Formula & Space group & Theory & Remark & ΔH_f [eV/atom] & experimental value \\
\hline
Hf2SiN4 & R3m & PBE & - & -1.4 & - \\
tetragonal Ni9Pt2Pd intermetallic & P4/mmm & PW91 & doubtful: it includes the strain energy of another functional's geometry & 0.0 & - \\
tetragonal InFeF6 (indium iron fluoride) & P4_2nm & PBE+U & - & -2.7 & - \\
ZrPt3SSe7 & P3m1 & PET-OMat-S (machine-learned potential) & doubtful: it includes the strain energy of another functional's geometry & -0.6 & - \\
cubic NaSb (sodium antimonide) & F-43m & PBE+D3(BJ) & - & 0.7 & NaSb (monoclinic, P21/c): formation enthalpy = -15.8 kcal/mol (298 K) \\
monoclinic Cs2NaNi3F12 (cesium sodium nickel fluoride) & C2/m & PBE+U & - & -2.4 & - \\
rhombohedral YCu3Se3 (yttrium copper selenide) & R-3 & PBEsol & - & -0.7 & - \\
rhombohedral Sn3SSe5 & R3 & PBE+D3(BJ) & - & -0.4 & - \\
InCuGa2O4 & P-6m2 & PBEsol & - & -1.5 & - \\
TiNbCN & P4/mmm & MS2 & - & -1.1 & - \\
rhombohedral Co4GeSi3 & R3 & PET-OMat-S (machine-learned potential) & - & -0.5 & - \\
tetragonal Au5FBr4 & I4/mmm & PBEsol & - & 0.1 & - \\